Computed values

compound	space group	system	method	WF [eV]	measured
YPd2In	Fm-3m, cubic	(100)-oriented surface, terminated by half a layer of Pd, with YIn beneath	r²SCAN	4.1	-
Ta3Al2C	P4_132, cubic	(111)-oriented surface, terminated by Ta (out of Ta3C), with Al beneath	r²SCAN	4.1	-
Ta3MnRu4	Pmmm, orthorhombic	(011)-oriented surface, TaRu-terminated, with TaRu and TaRu beneath	r²SCAN	4.1	-
Sr2Mn3As2O2	I4/mmm, tetragonal	(001)-oriented surface, terminated by half a layer of Sr, with As beneath	r²SCAN	1.5	-
half-Heusler TiFeSb	-	(100)-oriented surface, TiSb-terminated, with Fe beneath	r²SCAN	3.8	-
VRh2Zn	Pmmm, orthorhombic	(011)-oriented surface, terminated by 2 Rh, with VZn beneath	r²SCAN	4.6	-
LaPd2Al2	P4/nmm, tetragonal	(100)-oriented surface, LaPd2Al2-terminated, with LaPd2Al2 beneath	r²SCAN	3.9	-
La2NiCuGe4	Amm2, orthorhombic	(100)-oriented surface, LaCuGe2-terminated, with LaNiGe2 beneath	r²SCAN	3.7	-
Sr2AgZn7	P-4m2, tetragonal	(001)-oriented surface, Zn-terminated, with 2 Zn beneath	r²SCAN	4.1	-
Ba3LaB24	P4/mmm, tetragonal	(001)-oriented surface, B-terminated, with 4 B, B and La beneath	r²SCAN	3.2	-
Ti5Ge4	Pnma, orthorhombic	(010)-oriented surface, Ge-terminated, with Ti beneath	r²SCAN	5.0	-
ZrNi2Al5	I4/mmm	(001) surface, ending in ZrAl over 2 Al	r²SCAN	4.2	-
Sc7GeS5	Cmcm	(001) surface, ending in S over Sc, S and Sc	r²SCAN	4.2	-
HfPtAl	P-62m, hexagonal	(0001)-oriented surface, Pt2Al3-terminated, with Hf3Pt beneath	r²SCAN	4.8	-
Ni3Sn-type LaAl3	-	(10-11)-oriented surface, terminated by 2 Al, with La beneath	r²SCAN	3.9	-
YCuP2	P4/nmm	(100) surface, ending in YCuP2 over YCuP2	r²SCAN	4.0	-
ordered Zr0.5Ti0.5NiCuAl	P-4m2, tetragonal	(100)-oriented surface, ZrNiCuAl-terminated, with TiNiCuAl beneath	r²SCAN	3.9	-
epsilon-TiO	-	(10-10)-oriented surface, terminated by half a layer of TiO, with Ti beneath	r²SCAN	3.8	TiO (phase not stated): work function = 4.7 eV (photoemission spectroscopy)
Sc3Ru2Sn	P4/mmm, tetragonal	(001)-oriented surface, Sc-terminated, with Ru beneath	r²SCAN	3.0	-
AuBe5-type ZrCu5	-	(111)-oriented surface, terminated by half a layer of Cu, with 3 Cu beneath	r²SCAN	4.4	-
Zr	P63/mmc	(0001) surface, ending in Zr over Zr	r²SCAN	4.3	Zr (phase not stated): work function = 4.13 eV (Richardson plot, A = 330 A/cm2/K2, thermionic emission)
Hf2ZrN	Cmmm, orthorhombic	(110)-oriented surface, Hf-terminated, with N beneath	r²SCAN	3.5	-
double perovskite Ba2MgReO6	-	(111)-oriented surface, terminated by half a layer of Mg, with BaO3 beneath	r²SCAN	1.8	-
CaSc4Pd5	P4/mmm, tetragonal	(101)-oriented surface, Sc-terminated, with Pd beneath	r²SCAN	3.6	-